MACE-MPA-0 (machine-learned potential) run on Ti2GeO6 [C2] finished: wavenumber of the lowest-lying optical phonon at the Brillouin zone centre (negative if imaginary) = 74.58 cm-1